Simulation summary

Calculations on Br on the O site (Br_O) in Al2MgO4 spinel (in the growth that favours it most, with chemical potentials relative to the elements of -2.21 eV for Br and -5.51 eV for O) with r²SCAN with HSE06 band edges (remark: not converged with the cell's size; the defect may not keep this charge in a larger cell; an unsure finite-size correction; not checked against measurements) yield a formation energy with Fermi level at valence band top (charge +3) of -0.85 eV.

Calculations on BePd3 in Cmcm ((111) top surface, current in that plane and perpendicular to [1-10], single crystal with fully diffuse surfaces) with r²SCAN + a Boltzmann size-effect model (remark: not checked against measurements; its bulk resistivity comes from a calculation that missed its lab check) yield a thin-film resistivity at 295 K (5 nm thick) of 19.7 μΩ cm, a thin-film resistivity at 295 K (10 nm thick) of 14.2 μΩ cm and a thin-film resistivity at 295 K (20 nm thick) of 10.9 μΩ cm.

Calculations on In on the Pb site (In_Pb) in galena (PbS) in Fm-3m with r²SCAN+rVV10 yield a distance from the In atom to its nearest neighbour, S (charge +1) of 2.64 Å and a displacement of the In atom from the lattice site (charge +1) of 0.01 Å.

Calculations on Au on the Ga site (Au_Ga) in AlGa7As8 in F-43m (an ordered alloy, on the 4a site with 4 As neighbours at a mean 2.46 Å) with HSE06 hybrid DFT (remark: may be too deep) yield an emission width at 300 K (hole capture at charge -2) of 0.19 eV.

Calculations on Pt on Al's site in alpha-Al2O3 in R-3c (net spin 0 μB at charge +1 and 1 μB at charge 0) with HISS (remark: such values missed their lab check) yield an emission width at 0 K (electron capture at charge +1) of 0.87 eV and an emission width at 0 K (hole capture at charge 0) of 0.80 eV.

With HSE06 hybrid DFT, we obtain for Co on La's site in hexagonal La2O3 in P-3m1 (charge +2, spin 3, about Cs symmetry, nucleus: La with 7 O at 2.32 to 2.77 Å, 3.39 Å from the atom with the most spin) (remark: hardly checked against measurements for such a metal; a lower, rearranged state exists; the isotropic part lacks core polarization) an isotropic ¹³⁹La hyperfine coupling a of 6.02 MHz and an axial ¹³⁹La hyperfine coupling b (A∥ = a + 2b) of 1.51 MHz.

With r2SCAN meta-GGA, we obtain for Au on the In site (Au_In) in bixbyite In2O3 (on the In site with 6 O neighbours at a mean 2.19 Å, net spin 1 μB at charge +1 and 0 μB at charge 0, in a metastable form at charge +1) (remark: one charge is never the lowest (negative U); such energies were too low in their lab check) a vertical emission energy if radiative (electron capture at charge +1) of 0.09 eV.

Calculations on the aqueous cleavage of the Ga-N bond of GaCl2(H2O)-NHGa(OH)2(H2O) (a cluster model of GaN) by OH⁻ (3 further explicit waters, etchant at 1 mol/L, hydrolysis) with ωB97M-V/SMD//B3LYP-D4 (remark: this method missed its lab check; the change with temperature is unreliable; the metal has fewer neighbors than in many solids, so may react far more easily than its film; the metal may hold too few waters; ωB97M-V's barriers on metals are below measured ones; forms with a further bridge, which can be much lower, were left out) yield a Gibbs energy barrier at 80 °C (largest rise from the reactants or any minimum reached first) of 60.0 kJ/mol and a log10 of the Eyring rate per bond in s⁻¹ (80 °C, 1 mol/L of etchant) of 4.0.

Calculations on gaseous BMeBr (name: bromo(methyl)boron) with binary-encounter-Bethe (BEB) theory on G0W0 levels//ωB97X-D3(BJ) (remark: not checked against measurements) yield a total electron-impact ionization cross section at 10 eV of 0.230 Å², a total electron-impact ionization cross section at 12 eV of 0.592 Å², a total electron-impact ionization cross section at 15 eV of 1.77 Å², a total electron-impact ionization cross section at 20 eV of 4.14 Å², a total electron-impact ionization cross section at 30 eV of 7.16 Å² and a total electron-impact ionization cross section at 50 eV of 9.28 Å².

With PBEsol ΔSCF on HSE06 geometries, we obtain for an N atom (bonded to 2 Si at 1.73 Å and 1 Ga at 1.94 Å; 2.6 Å from the defect's centre; 1.2 Å into the amorphous Si3N4 from the interface at the Ga face (0001) of GaN) at an N vacancy (charge 0; spin moment 1 μB; 3.4 Å into the amorphous Si3N4 from the interface at the Ga face (0001) of GaN) in a stack of Si3N4 on the polar faces of GaN (remark: atoms' shifts narrowly missed their lab check; one small model of the interface; includes this model's interface dipole) an initial-state part of the N 1s shift (relative to the mean line inside the GaN without the defect) of -0.80 eV and a final-state (screening) part of the N 1s shift (relative to the mean line inside the GaN without the defect) of 0.42 eV.

Calculations on a slab model of the orthorhombic Pca21 Hf0.5Zr0.5O2 (011) surface (free-standing, 8 cation layers) (polar axis c, Hf and Zr in alternate planes, at +1.5% biaxial strain, with 1 × (OH⁻ added on the positive face and H⁺ added on the negative face) per 39 Å² cell) with HSE06 on r²SCAN+rVV10 geometries (remark: not checked against measurements; the bare film is only metastable) yield an energy change from the bare film (per pair of charges put on the faces, taking up H2O, negative if favorable) of -2.926 eV.

With LAK on r²SCAN geometries, we obtain for a Ga atom (bonded to 4 O at 1.81 to 1.90 Å) (the lower in coupling of 2 such) in a-Ga-Zn-O (cation ratio Ga:Zn = 5:1) (defect-free, quenched sample 7) (remark: such values missed their lab check; a learned potential made the glass) a quadrupole coupling C_Q of ⁷¹Ga of -17.0 MHz.

With r²SCAN molecular dynamics, we obtain for the recoil ejection of Zn from the surface of Br-for-OH exchanged (3.4 nm⁻²) reconstructed amorphous InGaZnO4 with OH (kick along the outward normal to the Zn atom, which has 3 Zn-O and 1 Zn-Br bonds to the surface and lies 1.80 Å below the highest atom, 1.16 nm² cell at 0 K, one trajectory after a recoil of 13.34 eV) (remark: a learned potential made the glass) a gain in potential energy (at 8.54 fs) of 0.81 eV, a gain in potential energy (at 17.52 fs) of 2.31 eV, a gain in potential energy (at 26.52 fs) of 2.33 eV, a gain in potential energy (at 37.02 fs) of 2.42 eV, a gain in potential energy (at 47.52 fs) of 3.78 eV and a gain in potential energy (at 59.52 fs) of 5.41 eV.

Calculations on the Ga–In complex (Ga_Sn–In_Sn) in tetragonal rutile SnO2 (in its lowest form at each charge) with HSE06 hybrid DFT (remark: the supercell may bias an open shell's anisotropy; not checked against measurements) yield a change in formation energy at a hydrostatic volume change of -1.5% (charge -1, Fermi level at the valence band top) of 24 meV, a change in formation energy at a hydrostatic volume change of +1.5% (charge -1, Fermi level at the valence band top) of -29 meV, a change in formation energy at -2% biaxial strain in the (001) plane (charge -1, Fermi level at the valence band top) of 74 meV, a change in formation energy at +2% biaxial strain in the (001) plane (charge -1, Fermi level at the valence band top) of -97 meV, a change in formation energy at -1% strain under uniaxial stress along [100] (charge -1, Fermi level at the valence band top) of 10 meV and a change in formation energy at +1% strain under uniaxial stress along [100] (charge -1, Fermi level at the valence band top) of -8 meV.

With rev-vdW-DF2, we obtain for cyclo[CCHCHCHCH] adsorbed on Si-terminated NiSi2(111) precovered with 15.6 Si per nm² (1.15 nm² cell) (remark: the surface itself rearranges; the layer rearranges into a lower form than its reference) a shortest bond from adsorbate C to surface Si of 1.89 Å, a longest C-C bond length within the adsorbate of 1.52 Å and a longest C-H bond length within the adsorbate of 1.10 Å.

Calculations on GaAlAs2 (P-4m2) with Zn on 3.12% of the Ga sites (3.4×10²⁰ cm⁻³) (ordered alloy, periodic array of neutral dopants, at the undoped r2SCAN lattice, no spin-orbit coupling) with LAK on r²SCAN geometries (remark: not checked against measurements) yield a dopant scattering potential for holes (rms matrix element times cell volume, between states 0.48 Å⁻¹ apart and 0.17 eV from the band edge) of 49 eV Å³.